Computed values

When PtHf2Te6 (space group P-3m1) is calculated with r²SCAN+D3(BJ), the E_f is -0.79 eV per atom.
When SnSTe (space group C2/m) is calculated with rVV10, the E_f is -0.24 eV per atom.
We ran PET-MAD-S 1.6 (machine-learned potential) on W4Nb2C3Si3 (space group P3m1) and found that its E_f is -0.19 eV per atom.
When Al5N2Sb3 (space group Imm2) is calculated with DFT (PBEsol), the E_f is -0.32 eV per atom.
When InPtZr (space group P6_3/mmc) is calculated with HSE06 hybrid DFT (remark: doubtful: it includes the strain energy of another functional's geometry), the E_f is -0.91 eV per atom.
When AuAg3Cs6I2 (space group I4mm) is calculated with MACE-MPA-0+D3(BJ) (machine-learned potential), the E_f is -0.57 eV per atom.
We ran DFT (PBEsol) on Ni2PtSi2 (space group P4/mbm) and found that its E_f is -0.58 eV per atom.
We ran HSE06 hybrid DFT on TaV2WC4 (space group R3m) and found that its E_f is -0.37 eV per atom.
We ran AM05 on V2WMoSi4 (space group Pmm2) and found that its E_f is -0.33 eV per atom.
When ScK3Cl6 (space group R-3) is calculated with r2SCAN meta-GGA, the E_f is -2.36 eV per atom.
When SnInNi3Se2 (space group R-3m) is calculated with HSE06 hybrid DFT, the E_f is -0.40 eV per atom.
When CdMg3Rb2Cs2P4 (space group Fmm2) is calculated with DFT (PBEsol), the E_f is -0.58 eV per atom.
We ran HSE06 hybrid DFT on TiTa3C4 (space group Pmmm) and found that its E_f is -0.85 eV per atom.
When WPtCaO6 (space group P312) is calculated with DFT (PBEsol), the E_f is -1.90 eV per atom.
When Hg3MgSTe3 (space group Amm2) is calculated with HSE06 hybrid DFT, the E_f is -0.42 eV per atom.
We ran HSE06 hybrid DFT on NbFeO4 (space group Cmmm) (remark: not the ground state) and found that its E_f is -2.30 eV per atom.
When ZnMg3Se3Te (space group Pm) is calculated with r²SCAN+SOC, the E_f is -1.21 eV per atom.
When NiV (space group Cmmm) is calculated with DFT (PBEsol), the E_f is -0.14 eV per atom.
When Co4GeSi (space group P4/mmm) is calculated with MS0 (remark: doubtful), the E_f is 0.00 eV per atom.
When HgNa2GeSSe3 (space group Cm) is calculated with DFT (PBEsol), the E_f is -0.59 eV per atom.
When In5PBi2Sb2 (space group R3m) is calculated with DFT-LDA, the E_f is -0.04 eV per atom.
When orthorhombic SnTi3 is calculated with MACE-MPA-0 (machine-learned potential), the E_f is -0.31 eV per atom.
We ran r2SCAN meta-GGA on CaCu2GaSi (space group I4mm) and found that its E_f is -0.38 eV per atom.
When Ti4Mo3Cu (space group Pmmm) is calculated with MACE-MPA-0 (machine-learned potential), the E_f is -0.09 eV per atom.
We ran LAK on V2Sc2O7 (space group C2/m) (remark: doubtful: it includes the strain energy of another functional's geometry) and found that its E_f is -3.28 eV per atom.
We ran r²SCAN+SOC on PbGe (space group Imm2) (remark: doubtful: it includes the strain energy of another functional's geometry) and found that its E_f is 0.19 eV per atom.
When Ba2AsCl (space group P4/mmm) is calculated with rSCAN, the E_f is -1.91 eV per atom.
When ZrTa2C3 (space group P4/nmm) is calculated with r2SCAN meta-GGA, the E_f is -0.85 eV per atom.
When Tl4O4ClFI2 (space group Fmm2) is calculated with vdW-DF2, the E_f is -0.84 eV per atom.
When CuLaSeTe (space group R-3m) is calculated with GAM, the E_f is -0.85 eV per atom.
We ran r²SCAN+D4 on RbHCl2 (space group I4/mcm) and found that its E_f is -1.49 eV per atom.
When Sc2Se3 (space group P2_1/m) is calculated with SCAN+rVV10, the E_f is -1.90 eV per atom.